First-principles data

Formula & Space group & Case & Functional & Remark & Total energy with respect to the C2/m configuration with 46% unlike-atom pairs [meV atom⁻¹] \\
\hline
Sc3InN4 & C2/m & C2/m order with 42% unlike pairs & PBE & doubtful: it includes the strain energy of another functional's geometry & -10.61 \\